| Compound | Symmetry | Case | Functional | Remark | Result |
|---|---|---|---|---|---|
| W in place of Ga with additional H near the interface of amorphous SiO2 atop amorphous InGaZnO4 in model 2 | - | a-InGaZnO4 side of interface 1, d = 2.5 Å | r²SCAN | one site in one model; one charge is only metastable; the glass itself may hold the carrier; the passivant doesn't stay bonded at the defect; includes a wider rearrangement of the stack; its depth differs with its charge; the same calculation in HSE06 missed its lab check | Fermi level above the amorphous InGaZnO4 VBM at which charge states +1 and 0 have equal formation energy 2.44 eV |
| pristine amorphous HfO2 surface | - | etch step *HfF + HF(g) → *HfF-F + H (on 1 O) (HF splitting its H-F bond; once the site has reacted with 1 HF), simulation cell with a 1.19 nm² cross-section parallel to the surface | r2SCAN+rVV10 | one patch of a glass that a learned potential made | Hf-F distance of the newly formed bond in the product 2.12 Å |
| Al/Co-terminated CoAl(110) with adsorbed AlH(CH3)Cl | - | - | r2SCAN+rVV10//rev-vdW-DF2 | the same calculation in rev-vdW-DF2 missed its lab check; some starts fell apart, so it may be short-lived; the slab's lower magnetic state isn't used | E_ads (negative if bound) -3.04 eV; formation energy referenced to solid Al and gas-phase CH4, HCl and H2 -2.99 eV |
| amorphous In-Ga-Zn oxide (In:Ga:Zn = 2:1:1) | - | O atom (bonded to 1 In and 2 Zn at 1.87 to 2.05 Å), defect-free, quenched sample 6 | LAK on r2SCAN geometries | such values missed their lab check; a learned potential made the glass | C_Q(¹⁷O) 4.53 MHz |
| BO adsorbed on θ-CuAl2(001) with Al termination | - | - | r2SCAN+rVV10//rev-vdW-DF2 | the same calculation in rev-vdW-DF2 missed its lab check | reaction energy to form it from the gases BH3, H2O and H2 -1.73 eV |
| Al (aluminum) | Fm-3m, #225 | Si_Al-H_i pair, 108-site supercell, pair separation 4.36 Å, 1 common host neighbor, H coordinated by 4 Al | r²SCAN | not checked against measurements | binding energy (positive for attraction) 0.009 eV |
| gas-phase ion-pair dissociation e⁻ + C2F5CH=CH2 → CF3CFCHCH2⁺ + F⁻ + e⁻ | - | parent molecule: 3,3,4,4,4-pentafluoro-1-butene | ωB97M-V//ωB97X-D3(BJ) | not checked against measurements | thermochemical reaction threshold ΔE(0 K) 9.52 eV |
| freestanding ZrO2 membrane with (011) faces and 8 cation layers, derived from the monoclinic P21/c polymorph | - | NH3 uptake: 3 per 38 Å² per face | r2SCAN+rVV10 | not checked against measurements | diagonal component of the surface stress tensor along the 5.13 Å cell edge (tension positive) -0.94 N/m; transverse surface stress (90° to the 5.13 Å cell axis, tensile > 0) 0.49 N/m; magnitude of the surface shear stress along the 5.13 Å cell edge 0.24 N/m |